Simulation summary

Q: What does HSE06@PBE give for LiInO2 (space group I41/amd) (-1.5% biaxial strain in the (001) plane)?
A: The calculated Eg^dir is 4.093 eV.

Task: estimate the r2SCAN+D3(BJ) result for MoWS2Se2 (space group P-3m1, No. 164) (+0.5% axial strain in the [1-100] direction).
Answer: volume 19.2 Å^3/atom

Q: What does GGA-PBEsol give for Cd2MgSeTe2 (space group Cm, No. 8) (+3% axial strain in the [010] direction) (remark: without LO-TO splitting)?
A: The top zone-centre optical mode is 275 cm^-1.

Task: estimate the GGA-PBEsol result for L10 FePd (space group P4/mmm).
Answer: mass density 10.23 g/cm^3, ⟨dNN⟩ 2.644 Å, unit-cell edge length a 2.665 Å, c-axis length 3.709 Å and shortest Pd–X distance (X any atom) 2.644 Å
As measured, FePd (P4/mmm) has a = 2.73, c = 3.73 Å (L1_0, small primitive tetragonal cell).